Calculated properties

TiB [Pnma], -0.8% biaxial strain in the (001) plane by PBEsol => largest Ti–ligand distance in the first coordination shell 2.532 Å, lattice strain perpendicular to the (001) planes 0.327 %
TiZrSi₄ [F222], -2.4% [100] uniaxial strain by PBE => largest Ti–ligand distance in the first coordination shell 3.303 Å, mean ε_trans 0.406 %
V₂Ti₂Si₃Ge [Pm], -2.4% [100] uniaxial strain by r2SCAN => largest Ti–ligand distance in the first coordination shell 2.782 Å, mean ε_trans 0.643 %
NiCo₂Ti₃Si₃ [Amm2] by PBE => largest Ti–ligand distance in the first coordination shell 3.141 Å
HfTiPb₂O₆ [Pmm2], -3% (001) biaxial strain by LDA => largest Ti–ligand distance in the first coordination shell 1.973 Å, lattice strain perpendicular to the (001) planes 5.422 %
TiZr₂N₃ [P2₁/m], +1% (010) biaxial strain by PBEsol => largest Ti–ligand distance in the first coordination shell 2.238 Å, lattice strain perpendicular to the (010) planes -0.672 %
Ti₃ZrSi₄ [Pm], -3.6% [100] uniaxial strain by PBEsol => largest Ti–ligand distance in the first coordination shell 2.798 Å, mean ε_trans 0.927 %
TiSiO₄ [Cmmm], -0.75% (010) biaxial strain by PBEsol => largest Ti–ligand distance in the first coordination shell 1.994 Å, lattice strain perpendicular to the (010) planes 0.147 %